Calculated properties

PBE0-D4//rev-vdW-DF2 run on solid Na(C10H20O5)(hfac) (C10H20O5 has SMILES C1COCCOCCOCCOCCO1), molecular solid with P-1 symmetry, 2-formula-unit primitive cell, idealized ordered version of a disordered crystal (remark: the same calculation in rev-vdW-DF2 missed its lab check on differences between like compounds) finished: static sublimation energy without vibrational contributions = 123.7 kJ/mol, molar sublimation enthalpy Δ_subH_m(298 K) = 117.3 kJ/mol, change in D4 dispersion energy on sublimation (static, gas minus crystal) = 122.3 kJ/mol
rev-vdW-DF2 run on solid Cd(C6H10NS2)2(py) (C6H10NS2 has SMILES S=C([S-])N1CCCCC1), molecular crystal, space group P21/c, Z = 4 in the primitive cell (remark: this method missed its lab check on differences between like compounds; this functional's sublimation energies depend on the pseudopotentials) finished: static sublimation energy without vibrational contributions = 204.1 kJ/mol, latent heat of sublimation at 298 K, estimated by subtracting 2RT from the static energy = 199.1 kJ/mol, crystal dissociation energy into unrelaxed monomers = 223.7 kJ/mol, molecular relaxation energy (gas-phase minimum minus isolated molecule at its crystal geometry) = -19.6 kJ/mol
r2SCAN+rVV10//rev-vdW-DF2 run on solid Dy(C10H10F7O2)3(phen) (C10H10F7O2 has SMILES CC(C)(C)C(=O)C=C([O-])C(F)(F)C(F)(F)C(F)(F)F), molecular crystal, space group P21/c, Z = 4 in the primitive cell (remark: the same calculation in rev-vdW-DF2 missed its lab check on differences between like compounds) finished: static sublimation energy without vibrational contributions = 220.8 kJ/mol, latent heat of sublimation at 298 K, estimated by subtracting 2RT from the static energy = 215.9 kJ/mol
r2SCAN+rVV10//rev-vdW-DF2 run on sublimation 1/2 Al2(C6H14NO)2(tBu)4(s) → AlC14H32NO(g) (C6H14NO has SMILES CC(C)(C)NCC[O-]), hypothetical molecular crystal built by substitution into the Ga analogue's structure, P21/c, 2 f.u. per primitive cell (remark: the same calculation in rev-vdW-DF2 missed its lab check on differences between like compounds) finished: static sublimation energy without vibrational contributions = 119.2 kJ/mol, latent heat of sublimation at 298 K, estimated by subtracting 2RT from the static energy = 114.3 kJ/mol
r2SCAN+rVV10//rev-vdW-DF2 run on solid Li4Rb4(OtBu)8, crystal of discrete molecules, P21, 2 f.u. per primitive cell (remark: the same calculation in rev-vdW-DF2 missed its lab check on differences between like compounds) finished: static sublimation energy without vibrational contributions = 174.1 kJ/mol, latent heat of sublimation at 298 K, estimated by subtracting 2RT from the static energy = 169.1 kJ/mol
r2SCAN-D4//rev-vdW-DF2 run on sublimation 1/2 Ti2(C8H14NO2)2(OiPr)6(s) → TiC17H35NO5(g) (C8H14NO2 has SMILES COCCN=C(C)C=C(C)[O-]), molecular solid, space group P-1, 1 formula unit in the primitive cell, assumed isostructural with the zirconium analog (remark: the same calculation in rev-vdW-DF2 missed its lab check on differences between like compounds) finished: static sublimation energy without vibrational contributions = 123.9 kJ/mol, molar sublimation enthalpy Δ_subH_m(298 K) = 119.0 kJ/mol
r2SCAN+rVV10//rev-vdW-DF2 run on sublimation of solid BiF5 to gaseous BiF5, chain structure, space group I4/m, 1 formula unit per primitive cell (remark: the same calculation in rev-vdW-DF2 missed its lab check on differences between like compounds; the crystal's bond lengths may be wrong, to judge by measurements) finished: static sublimation energy without vibrational contributions = 124.4 kJ/mol, molar sublimation enthalpy Δ_subH_m(298 K) = 119.6 kJ/mol
rev-vdW-DF2 run on solid Zr(C15H28N3)(NMe2)3 (C15H28N3 has SMILES CN(C)C(=NC1CCCCC1)[N-]C1CCCCC1), hypothetical molecular crystal built by substitution into the Ti analogue's structure, P21/c, 4 f.u. per primitive cell (remark: this method missed its lab check on differences between like compounds; this functional's sublimation energies depend on the pseudopotentials) finished: static sublimation energy without vibrational contributions = 145.6 kJ/mol, latent heat of sublimation at 298 K, estimated by subtracting 2RT from the static energy = 140.6 kJ/mol, crystal dissociation energy into unrelaxed monomers = 152.9 kJ/mol, molecular relaxation energy (gas-phase minimum minus isolated molecule at its crystal geometry) = -7.4 kJ/mol
PBE0-D4//rev-vdW-DF2 run on solid V(C16H22Si2) (C16H22Si2 has SMILES C[Si](C)(c1ccccc1)[Si](C)(C)c1ccccc1), molecular crystal, space group Pnma, 4 formula units per primitive cell (remark: the same calculation in rev-vdW-DF2 missed its lab check on differences between like compounds) finished: static sublimation energy without vibrational contributions = 111.2 kJ/mol, latent heat of sublimation at 298 K, estimated by subtracting 2RT from the static energy = 106.2 kJ/mol, change in D4 dispersion energy on sublimation (static, gas minus crystal) = 121.7 kJ/mol
PBE0-D4//rev-vdW-DF2 run on solid Os(C5H4Br)(C5H5) (C5H4Br has SMILES Brc1ccc[cH-]1), molecular crystal, space group P21/m, 2 formula units per primitive cell, hypothetical packing copied from the Ru analogue (remark: the same calculation in rev-vdW-DF2 missed its lab check on differences between like compounds) finished: static sublimation energy without vibrational contributions = 95.3 kJ/mol, molar sublimation enthalpy Δ_subH_m(298 K) = 89.9 kJ/mol, change in D4 dispersion energy on sublimation (static, gas minus crystal) = 102.9 kJ/mol
r2SCAN+rVV10//rev-vdW-DF2 run on the sublimation 2 HgI2(s) → Hg2I4(g), layered structure, space group I41/amd, 8 formula units per primitive cell (remark: the same calculation in rev-vdW-DF2 missed its lab check on differences between like compounds) finished: static sublimation energy without vibrational contributions = 143.6 kJ/mol, molar sublimation enthalpy Δ_subH_m(298 K) = 138.6 kJ/mol
r2SCAN-D4//rev-vdW-DF2 run on solid Ti(C13H21)(C7H7) (C13H21 has SMILES CC(C)(C)c1cc[c-](C(C)(C)C)c1, C7H7 has SMILES C1=CC=C[CH-]C=C1), molecular crystal, space group P21/c, 4 formula units per primitive cell, hypothetical packing copied from the Zr analogue (remark: the same calculation in rev-vdW-DF2 missed its lab check on differences between like compounds) finished: static sublimation energy without vibrational contributions = 105.9 kJ/mol, latent heat of sublimation at 298 K, estimated by subtracting 2RT from the static energy = 100.9 kJ/mol, change in D4 dispersion energy on sublimation (static, gas minus crystal) = 73.1 kJ/mol
r2SCAN+rVV10//rev-vdW-DF2 run on sublimation 1/2 Ce2(OtBu)8(s) → CeC16H36O4(g), molecular crystal, space group P21/c, Z = 2 in the primitive cell (remark: the same calculation in rev-vdW-DF2 missed its lab check on differences between like compounds) finished: static sublimation energy without vibrational contributions = 168.6 kJ/mol, molar sublimation enthalpy Δ_subH_m(298 K) = 162.6 kJ/mol
r2SCAN+rVV10//rev-vdW-DF2 run on solid Fe(C12H20P)2 (C12H20P has SMILES CCc1[p-]c(CC)c(CC)c1CC), molecular crystal, space group C2/c, Z = 4 in the primitive cell (remark: the same calculation in rev-vdW-DF2 missed its lab check on differences between like compounds) finished: static sublimation energy without vibrational contributions = 155.3 kJ/mol, latent heat of sublimation at 298 K, estimated by subtracting 2RT from the static energy = 150.3 kJ/mol
r2SCAN-D4//rev-vdW-DF2 run on solid Cd(diglyme)(hfac)2, molecular crystal, space group P-1, Z = 4 in the primitive cell (remark: the same calculation in rev-vdW-DF2 missed its lab check on differences between like compounds) finished: static sublimation energy without vibrational contributions = 132.7 kJ/mol, molar sublimation enthalpy Δ_subH_m(298 K) = 126.6 kJ/mol, change in D4 dispersion energy on sublimation (static, gas minus crystal) = 75.9 kJ/mol
rev-vdW-DF2 run on solid Co(C6H12N3OS)3 (C6H12N3OS has SMILES CN(C)C(=O)N=C([S-])N(C)C), molecular crystal, space group P21/c, Z = 4 in the primitive cell (remark: this method missed its lab check on differences between like compounds; this functional's sublimation energies depend on the pseudopotentials) finished: static sublimation energy without vibrational contributions = 212.9 kJ/mol, latent heat of sublimation at 298 K, estimated by subtracting 2RT from the static energy = 207.9 kJ/mol, crystal dissociation energy into unrelaxed monomers = 228.7 kJ/mol, molecular relaxation energy (gas-phase minimum minus isolated molecule at its crystal geometry) = -15.8 kJ/mol